{"compound": "RbLiCdTe2", "space_group": "No. 119", "method": "LDA", "volume [Å³/atom]": 29.7}
{"compound": "Cs2RuF2Br4", "space_group": "No. 139", "method": "SevenNet-0 (machine-learned potential)", "remark": "doubtful: it relaxed to a cell whose proportions differ from the given one's by over 8%", "volume [Å³/atom]": 33.1}